Simulation summary

When BHCl2* on Mo(111) is calculated with detailed balance with unit sticking on rev-vdW-DF2 (remark: this method missed its lab check on binding energies), the log10(k_des/s⁻¹) at 200 °C is -9.4, the log10(k_des/s⁻¹) at 300 °C is -4.9 and the log10(k_des/s⁻¹) at 400 °C is -1.8.
When SiH3N(C(CH3)(NCH3))(CH3) adsorbed on Ru(10-15) is calculated with detailed balance with unit sticking on r2SCAN+rVV10//rev-vdW-DF2 (remark: the same calculation in rev-vdW-DF2 missed its lab check on binding energies), the log10(k_des/s⁻¹) at 200 °C is -35.4, the log10(k_des/s⁻¹) at 300 °C is -25.5 and the log10(k_des/s⁻¹) at 400 °C is -18.6.
We ran detailed balance with unit sticking on r2SCAN+rVV10//rev-vdW-DF2 on MoOCl3(ads) on the mixed Mo–Si termination of tetragonal MoSi2(110) (remark: the same calculation in rev-vdW-DF2 missed its lab check on binding energies) and found that its log10(k_des/s⁻¹) at 200 °C is -29.5, its log10(k_des/s⁻¹) at 300 °C is -21.0 and its log10(k_des/s⁻¹) at 400 °C is -15.0.